We ran r2SCAN-D4//rev-vdW-DF2 on the sublimation 1/2 Rh2(C8H10F3N2)4(s) → RhC16F6H20N4(g) (C8H10F3N2 has SMILES CC(C)(C)c1cc(C(F)(F)F)[n-]n1) (molecular crystal, sp. gr. I41/a, Z_prim = 2, one ordered configuration of the disordered crystal) (remark: the same calculation in rev-vdW-DF2 missed its lab check on differences between like compounds) and found that its electronic energy change on sublimation (no vibrational terms) is 345.6 kJ mol⁻¹ and its molar enthalpy of sublimation at T = 298 K, taken as the electronic sublimation energy minus 2RT is 340.7 kJ mol⁻¹.

When gaseous CrO2Cl(NH2)⁺ (doublet, cation of: amidochlorodioxochromium) is calculated with ωB97X-D3(BJ), the Hirshfeld atomic charge of Cr is 0.83 e, the charge on each oxygen atom by Hirshfeld partitioning is -0.15 e, the Hirshfeld atomic charge of Cl is 0.04 e, the amido ligand charge (Hirshfeld) is 0.43 e, the net Hirshfeld spin population at the Cr site is -0.14 and the Hirshfeld N_α − N_β for each O atom is 0.06.

We ran RPBE on r2SCAN+rVV10 geometries on one Hf atom on free-standing pristine monolayer InSe (remark: the same calculation in r2SCAN+rVV10 missed its lab check; the atom pulls one of the sheet's from its place) and found that its transition-state energy relative to the isolated atom, for passage through the sheet is -2.90 eV.

When an isolated neutral Ca–Mn atom pair (zero of energy at infinitely separated atoms, lowest electronic state obtained) is calculated with scalar-relativistic ωB97M-V (remark: not checked against measurements), the E_int at R = 1.8 Å is 3.628 eV, the E_int at R = 2 Å is 2.691 eV, the E_int at R = 2.2 Å is 2.099 eV, the E_int at R = 2.4 Å is 1.455 eV, the E_int at R = 2.6 Å is 1.117 eV and the E_int at R = 2.8 Å is 0.707 eV.

We ran r2SCAN+rVV10 on o-HfO2 (Pca2₁, polar) ((011) film, biaxial strain ε = +3%, uniform switching, oxygen passing through the cation planes via the Pbcm structure) (remark: not checked against measurements) and found that its energy barrier for polarization reversal is 160.6 meV per formula unit, its switched charge density along c divided by two (P_s) is 74.6 μC/cm² and its spontaneous polarization along the film normal is 51.1 μC/cm².

When the etch step (*Si)2(*SiBr)SiBr + Br2(g) → (*Si)(*SiBr)SiBr2 + *SiBr (Br2 breaking the Si-Si back bond) on dimer-reconstructed Si(100)-(2×1) surface with each dimer atom capped by one Br (1.18 nm² surface cell) is calculated with HSE06-D3(BJ)//r2SCAN+rVV10 (remark: not checked against measurements), the initial-state adsorption energy E_ads (negative values indicate binding) is -0.28 eV and the product energy with respect to the separated reactants is -0.17 eV.

When an F atom (bonded to Si of the surface) of reacted MoF6 (split into F5Mo (on N) and F (on Si)) on amorphous Si3N4 with 4.3 NH2 and 4.3 NH per nm² (coverage 0.86 per nm²) is calculated with HSE06 ΔSCF on r2SCAN+rVV10 geometries (remark: not checked against measurements; one small patch, and a learned potential made the glass; the surface is metastable, as it has a lower form; other products may be lower), the chemical shift ΔE_b of the fluorine 1s binding energy relative to fluorine bonded to molybdenum in MoF6 vapour is -3.02 eV.

We ran optB88-vdW//r2SCAN+rVV10 on the reaction Ru(dmbd)(CO)3 → C9H9O3Ru* + H* (by C-H scission; Ru(dmbd)(CO)3 = tricarbonyl(2,3-dimethylbutadiene)ruthenium) at a full inhibitor layer of aniline (bound by aniline → C6H6N* + ½ H2; 1.9 per nm²) on bare ruthenium(0001) (1.57 nm² supercell) (remark: not checked against measurements; other bonds change too) and found that its reaction energy to the adsorbed products, relative to the separated reactants is -2.13 eV.

We ran transition-state theory on r2SCAN+rVV10 (no better than guessing on published processes) on the initial uptake of Mo(CO)6 after the inhibitor butanal (100 Pa; a full layer wherever it stays) on adsorbate-free W(110) against non-crystalline Si3N4 with 4.3 NH2 and 4.3 NH per square nanometre (gas-phase precursor at a pressure of 10 Pa) (remark: this method missed its lab check on sticking probabilities; first steps on ideal surfaces, not a film's selectivity; one patch of a glass that a learned potential made; the limits are for a further step that takes 1 s or no time; the slab has a lower form; this approach missed its lab check on selectivity; uptake on W(110) is rough) and found that its lower bound on log10 of the ratio of uptake rates, W(110) to Si3N4, at 350 °C is -4.4 and its upper limit of log10 of the uptake rate on W(110) over that on Si3N4 at 350 °C is -2.9.

We ran a mean-field microkinetic model on r2SCAN+rVV10//rev-vdW-DF2 (worse than guessing on published processes) on Ir growth on Ir(111) by thermal ALD, half-cycle A: IrCl3, half-cycle B: SiH4 (doses: 10 Pa for 2 s then 100 Pa for 10 s, with 5 s purges) (remark: this model missed its lab check; some by-products' volatility is assumed; unlimited, CVD-like growth from an endless supply of gas) and found that its net Ir deposition per ALD cycle at 400 °C is 110 atoms/nm².

When cobalt disilicide (No. 225) (fluorite-type structure, in uniaxial strain normal to (100), lateral lattice held) is calculated with r²SCAN (remark: run without spin, though a magnetic state lies lower at the highest stress), the lowest normal-mode frequency of a small supercell at tensile strain ε = 24% (centre-of-mass translations omitted, negative for an unstable mode) is 1.35 THz.

We ran HSE06 on r2SCAN geometries on an O atom (bonded to 1 In, 2 Ga and 1 Zn at 1.90 to 2.19 Å) in amorphous 2:2:1 indium-gallium-zinc oxide (quenched structure 2, no defects) (remark: such values missed their lab check; a learned potential made the glass) and found that its ¹⁷O quadrupolar coupling constant C_Q is -3.82 MHz.

When H_{i} in 4H-silicon carbide (4H polytype, charge 0, spin 1/2, about C3v symmetry, nucleus: Si with 4 C at 1.88 to 1.89 Å, 3.95 Å from the atom with the most spin, mean of 3 alike) is calculated with PBEsol on HSE06 geometries (remark: this charge is never the stable one; the isotropic part lacks core polarization), the ²⁹Si isotropic hyperfine coupling constant is -30.4 MHz and the anisotropic ²⁹Si hyperfine constant b (A∥ = a + 2b) is -3.29 MHz.

When a C atom (in C6H6N; bonded to N and 2 C) of the adsorbed product of the step OH* + aniline → NHPh* + H2O on hydroxylated α-Al2O3 (0001) facet with bridge-bonded OH at a surface concentration of 15.3/nm² (surface coverage 0.73 nm⁻²) is calculated with HSE06 ΔSCF on r2SCAN+rVV10 geometries (remark: the product may have lower forms), the C 1s BE (vs. E_vac of the adsorbate-free surface, one-point calibration to experiment) is 289.71 eV.

We ran GGA-PBEsol on rutile TiO2 with 2 Y for Ti and 2 interstitial Li in 8 formula units (lowest arrangement found, stress-free, space group Ima2) (remark: not checked against measurements) and found that its lowest Γ-point optical phonon frequency (26-atom cell, no LO-TO splitting) is 52 cm^-1 and its highest optical phonon frequency at q = 0 (26-atom cell, no non-analytical correction) is 819 cm^-1.

When thermal ALD of NiAl on Al/Ni-terminated NiAl(110) from Ni(CH2CHCH2)Cp, then AlCl3, then H2 (doses: 10 Pa for 2 s then 100 Pa for 10 s then 100 Pa for 10 s, with 5 s purges) is calculated with a mean-field microkinetic model on r2SCAN+rVV10//rev-vdW-DF2 (worse than guessing on published processes) (remark: this model missed its lab check; the model has no sink for the precursor's carbon, so any that stays limits growth; self-limited growth, off the film's composition), the net Al deposition per ALD cycle at 400 °C is 0.33 atoms/nm² and the net Ni deposition per ALD cycle at 400 °C is 0.99 atoms/nm².